Simulation summary

a free-standing (100) film of 6 cation layers cut from polar orthorhombic (Pca21) ZrO2, polar axis c, 1×2 cell, bare, doped with 1 La for Zr and 1 F for O per 51 Å² cell, dopants in the middle layers by r2SCAN+rVV10 (remark: not checked against measurements) → mean effective coordination number (ECoN) of La 7.4, avg. bond length (La) 2.388 Å, mean net atomic charge of La from Bader analysis 2.17 e, mean cation-only coordination number of F 3, avg. bond length (F) 2.240 Å, mean net atomic charge of F from Bader analysis -0.81 e
a free-standing (-111) film of 6 cation layers cut from monoclinic (P21/c) HfO2, 2×1 cell, bare, doped with 2 La for Hf and 1 O vacancy per 87 Å² cell, dopants in the outermost cation layer by r2SCAN+rVV10 (remark: not checked against measurements) → mean effective coordination number (ECoN) of La 5.45, avg. bond length (La) 2.373 Å, mean net atomic charge of La from Bader analysis 2.15 e, closest La···La contact distance 3.84 Å, shortest La–V_O distance 2.04 Å, mean change in the vectors of bonds distant from the dopant sites 0.00 Å